Calculated properties

## the reaction (CH3)2NNH2* → N(CH3)2* + NH2* on Ru(0001) precovered with 2.9 CH2CHCH2 per nm², 1.02 nm² cell
harmonic transition-state theory on optB88-vdW//rev-vdW-DF2 results
remark: the same calculation in rev-vdW-DF2 missed its lab check on clean surfaces' barriers; any barrier to entering the layer is left out; may be too fast, as any rise to the separated fragments isn't counted
decadic logarithm of the reactive sticking coefficient at 300 °C in the absence of blocking by the layer: 0.0

## the reaction Rh(EtCp)(chd)* → Rh(chd)* + (EtCp)* on Rh(111) precovered with 7.6 CO per nm², 1.57 nm² cell, chd: 1,3-cyclohexadiene
harmonic transition-state theory on optB88-vdW//rev-vdW-DF2 results
remark: the same calculation in rev-vdW-DF2 missed its lab check on clean surfaces' barriers; a lower path may have been missed; any barrier to entering the layer is left out; DFT didn't follow the whole path; may be too fast, as any rise to the separated fragments isn't counted
decadic logarithm of the reactive sticking coefficient at 300 °C in the absence of blocking by the layer: 0.0

## the reaction HCOOH* → HCO* + OH* on Mo(110) precovered with 4.5 N(CH3)2 per nm², 1.12 nm² cell
harmonic transition-state theory on RPBE//rev-vdW-DF2 results
remark: the layer rearranges into a higher form than its reference, and a lower one may exist; any barrier to entering the layer is left out
decadic logarithm of the reactive sticking coefficient at 300 °C in the absence of blocking by the layer: -13.8

## reaction Si2H6* → 2 SiH3* on Ni/Si-terminated NiSi(111) precovered with 1.3 iPr-amd per nm², 1.54 nm² cell, iPr-amd: N,N'-diisopropylacetamidinate
harmonic transition-state theory on RPBE//rev-vdW-DF2 results
remark: any barrier to entering the layer is left out
decadic logarithm of the reactive sticking coefficient at 300 °C in the absence of blocking by the layer: -17.1

## reaction Ir(MeCp)(cod)* → Ir(MeCp)* + cod* on Ir(111) precovered with 7.4 O per nm², 1.61 nm² cell, cod: 1,5-cyclooctadiene
harmonic transition-state theory on RPBE//rev-vdW-DF2 results
remark: DFT didn't follow the whole path; may be too fast, as any rise to the separated fragments isn't counted
decadic logarithm of the reactive sticking coefficient at 300 °C in the absence of blocking by the layer: -23.8